Calculated properties

Within DFT-r2SCAN, the (100) surface plane of Ti4N in Cmmm (Ti-terminated, with Ti2N beneath) is found to have an out-of-plane displacement of outer titanium atoms (positive away from the slab centre) of -0.15 Å.

Within r2SCAN+U, the (20-1) surface plane of alpha-CoV2O6 (O-terminated, with V beneath) is found to have an out-of-plane displacement of outer oxygen atoms (positive away from the slab centre) of -0.01 Å.